DFT results

Task: estimate the r2SCAN meta-GGA result for Ta2La3O2N5 [#139].
Answer: cohesive energy Ec including the spin-orbit interaction 6.83 eV per atom

Task: estimate the r2SCAN meta-GGA result for AuBe5-type Ni5Hf.
Answer: average Bader charge of Hf 1.73 e and average Bader charge of Ni -0.35 e

Task: estimate the r²SCAN+U result for W2CrCuO8 [#15].
Answer: average Bader charge of Cu 1.01 e, average Bader charge of Cr 1.95 e, average Bader charge of W 3.12 e and average Bader charge of O -1.15 e

Task: estimate the r2SCAN meta-GGA result for TiCr2Ni9 [P4/mmm].
Answer: electric field gradient Vzz at Ti -0.06 ×10²¹ V/m², asymmetry parameter η of the Ti EFG tensor 0.00, magnitude of the Ti quadrupole coupling constant 0.368 MHz, highest Ti NQR frequency 0.079 MHz, electric field gradient Vzz at Cr -0.06 ×10²¹ V/m² and asymmetry parameter η of the Cr EFG tensor 0.00

Q: What does r²SCAN+U give for ULiRbBr6 [#163]?
A: The atomic volume is 37.9 Å3/atom.

Q: What does r²SCAN+U give for PaVP2O8 [#164]?
A: The electron DOS effective mass is 9.9 m₀, the conduction band effective density of states Nc at room temperature is 7.8e+20 cm⁻³, the energy separation to the next conduction band of the same spin is 0.23 eV, the density of states effective mass of holes is 30 m₀, the Nv at room temperature is 4.2e+21 cm⁻³ and the VB1–VB2 splitting in the spin channel of the VBM is 0.11 eV.

Q: What does r2SCAN meta-GGA give for ordered LaHf0.5Zr0.5Pt [#72]?
A: The heat of formation is -0.92 eV per atom.

Task: estimate the r2SCAN meta-GGA result for ZnZrMgSc [#216].
Answer: computed E_gap 0.00 eV

Task: estimate the HSE06 hybrid DFT result for C16H14Cl2O3 [#4].
Answer: computed E_gap 3.33 eV

Q: What does r2SCAN meta-GGA give for L10 VIr [P4/mmm]?
A: The ⟨μ_spin(V)⟩ including induced moments is 0.68 μ_B.

Q: What does r²SCAN+rVV10 give for YLa3Cs4S8 [#166]?
A: The me* in the ab plane is 0.59 m₀ and the electron effective mass along c is 0.66 m₀.

Q: What does r²SCAN+rVV10 give for C10H18MgN12O6 [#2]?
A: The K/G is 3.68, the speed of sound (longitudinal) is 4.40 km/s, the shear sound velocity is 1.96 km/s, the average acoustic velocity is 2.22 km/s, the characteristic Debye temperature Θ is 318 K and the minimum lattice thermal conductivity is 1.1 W m⁻¹ K⁻¹.

Q: What does r2SCAN meta-GGA give for CuNiYLa [#38]?
A: The electron occupation of the 5d subshell per lanthanum atom is 2.5, the normalized first moment of the occupied La 5d projected density of states about EF is -1.93 eV, the electron occupation of the 4f subshell per lanthanum atom is 0.2, the normalized first moment of the occupied La 4f projected density of states about EF is -1.47 eV, the electron occupation of the 4d subshell per yttrium atom is 2.0 and the normalized first moment of the occupied Y 4d projected density of states about EF is -1.81 eV.

Q: What does r2SCAN meta-GGA give for GaBaSbO5 [#15]?
A: The magnitude of the Ga quadrupole coupling constant is 7.94 MHz, the highest Ga NQR frequency is 4.33 MHz, the electric field gradient Vzz at Sb is 5.73 ×10²¹ V/m², the asymmetry parameter η of the Sb EFG tensor is 0.30, the magnitude of the Sb quadrupole coupling constant is 75.2 MHz and the highest Sb NQR frequency is 22.2 MHz.

Task: estimate the r²SCAN+rVV10 shifted to the HSE06 gap result for NaTl3Np2S6 [C2/m].
Answer: computed offset of the absorption onset above the band gap 0.40 eV, photon energy hν at the 10 per micron onset of direct absorption 2.73 eV, absorption coefficient at 589 nm from direct transitions 3.4 per μm and maximum theoretical PV efficiency for a 0.5-micrometer-thick absorber (direct absorption only) 20.9 %

Task: estimate the r2SCAN meta-GGA result for LaPd4Ag [F-43m].
Answer: lightness (L*) 78, a* value -4, b* coordinate in CIELAB colour space -4 and C*ab 5

Q: What does r2SCAN meta-GGA give for Pb3La5I [#193]?
A: The lightness (L*) is 74, the a* value is -3, the b* coordinate in CIELAB colour space is 5 and the C*ab is 6.

Task: estimate the r2SCAN meta-GGA result for Rh2ZnIn [P4/mmm].
Answer: electronic DOS at the Fermi energy 0.32 per eV per atom

Task: estimate the r²SCAN+rVV10 result for C16H22Cl6F2N2Sn [P-1].
Answer: electron effective mass at 5° from the a axis 1.8 m₀, effective mass of electrons (6° from the normal to the a–c plane) 4.1 m₀ and out-of-plane (⊥ ab) electron effective mass m* 34 m₀

Task: estimate the r2SCAN meta-GGA result for Cu6Ag [I4/mmm].
Answer: N_3d(EF) of Cu in states/(eV·Cu atom) 0.094 and N_4d(EF) of Ag in states/(eV·Ag atom) 0.050

Q: What does r2SCAN meta-GGA give for filled skutterudite Fe4ThP12?
A: The electric field gradient Vzz at Th is 0.00 ×10²¹ V/m², the electric field gradient Vzz at Fe is 0.91 ×10²¹ V/m², the asymmetry parameter η of the Fe EFG tensor is 0.00, the electric field gradient Vzz at P is -6.06 ×10²¹ V/m² and the asymmetry parameter η of the P EFG tensor is 0.50.

Q: What does r2SCAN meta-GGA give for Ga3AuMg3 [#12]?
A: The electron occupation of the 5d subshell per gold atom is 9.6, the normalized first moment of the occupied Au 5d projected density of states about EF is -5.62 eV, the electron occupation of the 4s subshell per gallium atom is 1.4, the normalized first moment of the occupied Ga 4s projected density of states about EF is -6.49 eV, the electron occupation of the 4p subshell per gallium atom is 2.9 and the normalized first moment of the occupied Ga 4p projected density of states about EF is -3.13 eV.

Task: estimate the r²SCAN shifted to the HSE06 gap result for TaAmSr2O6 [#14].
Answer: principal refractive index at 589 nm (axis nearly normal to the ab plane) 2.01, refractive index at 589 nm in a direction 3° from the a axis 2.02 and n (E ∥ b, λ = 589 nm) 2.03

Q: What does r²SCAN+rVV10 give for KCdZnBr5 [C2/c]?
A: The heat of formation is -1.26 eV per atom.

Q: What does r2SCAN meta-GGA give for the 119Sn Mössbauer spectrum of SnAu2As [#166]?
A: The Sn isomer shift δ (vs. CaSnO3 or SnO2) is 2.42 mm/s, the nuclear quadrupole splitting of Sn is 0.02 mm/s, the electric field gradient Vzz at Sn is -0.27 ×10²¹ V/m² and the asymmetry parameter η of the Sn EFG tensor is 0.00.

Task: estimate the r2SCAN meta-GGA result for IrMn2Cr [#123].
Answer: plasma frequency 4.11 eV, Fermi velocity vF (rms) 5.43 ×10⁵ m/s, ρ0 × λ 16.5 ×10⁻¹⁶ Ω m², minimum plasma energy ħω_p 3.57 eV, maximum plasma frequency 5.01 eV and electrical resistivity times electron mean free path (ρ·λ) for transport along the best axis 10.8 ×10⁻¹⁶ Ω m²

Q: What does HSE06 hybrid DFT give for K2UF6 [P-62m]?
A: The magnitude of the largest U magnetic moment within atomic spheres is 1.71 μ_B.

Q: What does r2SCAN meta-GGA give for Be2Ag2RbF7 [#155]?
A: The energy offset between the first and second valence bands is 0.00 eV.

Task: estimate the r²SCAN+U result for MnAc2NaO6 [#14].
Answer: atomic volume 13.2 Å3/atom

Task: estimate the r2SCAN meta-GGA result for gamma2-Zn3Au.
Answer: mean Au Bader volume 21.4 Å^3 and mean Zn Bader volume 13.0 Å^3

Task: estimate the r2SCAN meta-GGA result for Au2Si [#33].
Answer: heat of formation 0.00 eV per atom

Task: estimate the r2SCAN meta-GGA result for Ni8Zr3Sc [#160].
Answer: mean Sc Bader volume 10.4 Å^3, mean Zr Bader volume 13.9 Å^3 and mean Ni Bader volume 14.0 Å^3